Computed values

monoclinic scandium hafnium tantalum nitride Sc3Hf2TaN6 in C2/m, #12
functional: DFT-r2SCAN
optical dielectric constant (real part, 633 nm): -9.2
imaginary part of the dielectric function at 633 nm: 2.6

tetragonal strontium copper zinc silicide Sr2Cu4ZnSi3 in P-4m2, #115
functional: DFT-r2SCAN
avg. Bader charge (Sr): 1.35 e
avg. Bader charge (Cu): -0.38 e
avg. Bader charge (Zn): 0.08 e
avg. Bader charge (Si): -0.42 e

monoclinic AlSrSbO5 in C2/c, #15
functional: r²SCAN shifted to the HSE06 gap
threshold energy for direct absorption of 1 per micrometer: 5.32 eV
calculated absorption onset relative to the band gap: 0.60 eV
threshold energy for direct absorption of 10 per micrometer: 5.91 eV
direct-transition absorption coefficient α(589 nm): 0.00 per μm
ideal solar conversion efficiency of a 0.5 micron thick PV cell without phonon-assisted absorption: 0.0 %

monoclinic Cm2SCl4 in C2/c, #15
functional: DFT-r2SCAN
E_form: -2.49 eV atom⁻¹

tetragonal rubidium magnesium cadmium antimonide RbMg2Cd2Sb3 in P-4m2, #115
functional: r²SCAN+rVV10
conduction-band effective mass parallel to the ab plane: 0.18 m0
electron effective mass me* along the c direction: 7.1 m0

cubic TiCoPtZn intermetallic in F-43m, #216
functional: DFT-r2SCAN
Ti 3d electron count per atom (filled states): 3.0
DOS-weighted average of E − EF over occupied Ti 3d states: -2.49 eV
Co 3d electron count per atom (filled states): 7.9
DOS-weighted average of E − EF over occupied Co 3d states: -2.21 eV
Pt 5d electron count per atom (filled states): 9.0
DOS-weighted average of E − EF over occupied Pt 5d states: -4.23 eV

orthorhombic NbRb3Te2Se2 in Fmm2, #42
functional: r²SCAN+rVV10
conduction-band effective mass: 1.10 m0

tetragonal Pd14InGa intermetallic in P4/mmm, #123
functional: DFT-r2SCAN
Ga quadrupolar coupling constant CQ (absolute value): 6.64 MHz
highest zero-field quadrupole resonance frequency of the Ga nuclei: 3.32 MHz

tetragonal Cd3Hg2SeS4 in I-4m2, #119
functional: r²SCAN+rVV10
compression modulus: 59 GPa

trigonal thallium copper manganese bromide TlCuMnBr6 in P312, #149
functional: r²SCAN+U+rVV10
Tl atomic magnetic moment μ(Tl): -0.04 μB
Cu atomic magnetic moment μ(Cu): 0.23 μB
Mn atomic magnetic moment μ(Mn): 4.51 μB

Sr2MgWO6 in Fm-3m
functional: r²SCAN shifted to the HSE06 gap
threshold energy for direct absorption of 10 per micrometer: 5.01 eV
direct-transition absorption coefficient α(589 nm): 0.00 per μm
ideal solar conversion efficiency of a 0.5 micron thick PV cell without phonon-assisted absorption: 0.0 %

rhombohedral BaNiF6 (barium hexafluoronickelate(IV)) in R-3m, #166
functional: r²SCAN+U shifted to the HSE06 gap
threshold energy for direct absorption of 1 per micrometer: 4.33 eV
calculated absorption onset relative to the band gap: 0.26 eV
threshold energy for direct absorption of 10 per micrometer: 4.59 eV
direct-transition absorption coefficient α(589 nm): 0.00 per μm
ideal solar conversion efficiency of a 0.5 micron thick PV cell without phonon-assisted absorption: 0.0 %